Task: estimate the DFT (PBEsol) result for SnZn2GeN4 (space group Pc, #7).
Answer: theoretical E_g^dir 0.779 eV

Task: estimate the DFT (LDA) result for intermetallic Fe3Co2Mn (space group P-3m1, #164) (biaxially strained by +1% in the (10-10) plane).
Answer: magnetic moment 2.1 μ_B/atom

Q: What does MACE-MPA-0 (machine-learned potential) give for calcium niobium tin oxide (Ca2NbSnO6) (space group I4/m, #87)?
A: The heat of formation is -2.6 eV/atom.

Task: estimate the DFT (r2SCAN) result for hafnium zirconium titanium oxide (HfZrTi2O8) (space group P2, #3) (uniaxial strain ε = +1% along [010]).
Answer: theoretical band gap 3.6 eV

Q: What does PBE+U give for Ca2CoAs2O8 (space group C2/m)?
A: The a-axis length is 11.57 Å, the lattice constant b is 5.354 Å, the length of lattice vector c is 6.660 Å and the conventional-cell β is 112.9 deg.

Task: estimate the DFT (LDA) result for MnS2 (manganese disulfide) (space group Pa-3, #205).
Answer: N(E) within ~0.4 eV of E_F 0.767 states/eV per atom, spin polarisation of the electronic states near the Fermi level -88.40 % and maximum local spin moment 1.044 μB
Measurements on MnS2 (pyrite, Pa-3) find an ordered moment of 5 μB (for Mn).

Q: What does DFT (PBEsol) give for Ba2FeNbO6 (BFN) (space group P4/mmm, #123) (remark: not the ground state)?
A: The heat of formation is -2.6 eV/atom.

Q: What does MACE-MPA-0 (machine-learned potential) give for AgLiTaNbO6 (space group R3) (-2% uniaxial strain along [0001])?
A: The volume is 12 Å³ per atom.